DFT results

With r2SCAN meta-GGA, we obtain for ordered InP<sub>0.4</sub>Sb<sub>0.6</sub> (space group R3m, No. 160) a ΔH<sub>f</sub> of -0.24 eV per atom.